First-principles data

Compound & Case & Theory & Remark & Result \\
\hline
gaseous GaC6H16N in the saturated vapor over solid Ga2(NiPr2)2H4 & molecular solid, space group: C2/c, formula units per primitive cell: 2, packing: hypothetical, from the Al analog & r²SCAN+rVV10//rev-vdW-DF2 & the same calculation in rev-vdW-DF2 missed its lab check on differences between like compounds; melting and decomposition are ignored; a very soft mode may overstate the entropy and pressure & mole fraction at the temperature giving a vapor pressure of 1 Torr 0.025 \\
cadmoselite (cadmium selenide) & B interstitial, μ$_i$ = μ$_i$(pure element) for every species & r²SCAN+rVV10 with HSE06 band edges & a lower state may be missing; not checked against measurements & defect formation energy with E$_F$ halfway between the VBM and CBM 2.95 eV; equilibrium charge state for a mid-gap Fermi level 3 e \\